First-principles data

At the DFT-r2SCAN level, the (110) facet of intermetallic PtAuAg2 in Pmm2 (4.6 Å slab) shows a surface energy of 1.12 J/m².
According to DFT-PBEsol, the neutral Vac_O defect in calcium tin oxide Ca6Sn2O in Fm-3m (relative to the pure elements, supercell of 36 atoms) has a defect formation energy of 6.56 eV.
According to DFT-r2SCAN, Sb substituting for V in C15 TaV2 in Fd-3m (1 in 16) has a substitution energy of -0.75 eV.
According to N12-SX, the neutral Vac_In defect (site 4 of 4) in indium gallium aluminum nitride In4GaAl3N8 in Pm (32 atoms per supercell) (remark: doubtful: the moment doesn't fit the electron count, so bands are partly filled on this k-mesh) has a theoretical widest gap near the Fermi level of 0.527 eV, a theoretical gap between filled and empty levels of 0.000 eV, a net spin moment of the cell of 2 μB and a largest spin moment on one atom of 0.580 μB.
According to DFT-PBEsol, N substituting for O in NiRh2O4 in I41/amd (1 in 16) has a substitution energy of 1.92 eV.
According to DFT-HSE06, the scandium gallium germanide Sc4Ga3Ge in Pmm2 has a density of states within about 0.4 eV of the Fermi level of 0.543 states/eV per atom.
At the DFT-HSE06 level, the (11-20) facet of intermetallic SrPtGa in P-6m2 (10.8 Å slab) (remark: doubtful: it includes the strain energy of another functional's geometry) shows a surface energy of 0.84 J/m².
At the DFT (LDA) level, the (11-20) facet of Ba2BiLi2Sb in P-6m2 (4.9 Å slab) shows a theoretical band gap of 0.63 eV.
At the OFR2 level, the Mo_Zr defect in zirconium sulfide Zr2S in P6_3/mmc (substituted fraction x = 1/16) (remark: doubtful: it includes the strain energy of another functional's geometry) shows a substitution energy of 2.17 eV.
According to DFT-r2SCAN, the Pb_Ti defect in AlB2-type B2Ti in P6/mmm (substituted fraction x = 1/8) has a density of states within about 0.4 eV of the Fermi level of 0.215 states/eV per atom.
According to DFT-PBEsol, a neutral Ag vacancy in Au2AgAl in P4/mmm (32-atom cell, from the pure elements) has a defect formation energy of 0.82 eV.
At the HSEsol level, the (010) facet of F2O3Sr4 in C2/m (7.2 Å slab) shows an ionization potential of 4.28 eV.
According to DFT-HSE06, Zn6Se5Te in P31m has a theoretical smallest direct gap of 2.237 eV.
According to DFT-r2SCAN, the Sc_Ti defect in intermetallic Ti3Sn in Pm-3m (doped with 16.7% scandium) has a lattice constant a of 4.207 Å, a mean distance from the doped site to its 12 nearest neighbours of 2.975 Å and a change in volume per atom of 3.861 %.
At the DFT-PBEsol level, Ga substituting for Cr in AlB2-type CrB2 in P6/mmm (1 in 8) shows a density of states within about 0.4 eV of the Fermi level of 0.606 states/eV per atom, a spin polarisation near the Fermi level of 40.21 %, a net spin moment of the cell of 7.889 μB and a largest spin moment on one atom of 1.189 μB.
According to DD-RSH-CAM, the neutral Nb_i defect in NbRb3Se3Te in R3m (32 atoms per supercell) has a theoretical gap between filled and empty levels of 1.920 eV, a net spin moment of the cell of 1 μB and a largest spin moment on one atom of 1.246 μB.
According to DFT-r2SCAN, the neutral Vac_S defect (site 2 of 6) in mercury zinc sulfide HgZnS2 in Pm (relative to the pure elements, supercell of 24 atoms) has a defect formation energy of 1.41 eV.
At the DFT-r2SCAN level, a neutral Sb-on-P antisite in In6P2As3Sb in P2/m (24-atom cell) shows a density of states within about 0.4 eV of the Fermi level of 0.430 states/eV per atom.
At the DFT-PBEsol level, AsNb2P in Imm2 shows a density of states within about 0.4 eV of the Fermi level of 0.262 states/eV per atom.
At the DFT-r2SCAN level, the Ta_Ti defect in intermetallic Ti2Al5 in I4/mmm (substituted fraction x = 1/10) shows a density of states within about 0.4 eV of the Fermi level of 0.639 states/eV per atom.
At the DFT-PBEsol level, the (11-20) facet of Ca2HN in R-3m (7.1 Å slab) shows a surface energy of 1.19 J/m².
According to DFT-PBEsol, the (100) facet of Pb3SSe4Sn2 in I4/mmm (8.5 Å slab) has a surface energy of 0.33 J/m².
At the DFT (LDA) level, the (001) facet of zirconium nickel germanide Zr2NiGe2 in C2/m (8.5 Å slab) shows a work function of 3.93 eV.
According to rVV10, the Se_Te defect (next to 3 Sb) in BiSb3Te3 in C2/m (substituted fraction x = 1/18) has a substitution energy of -0.13 eV.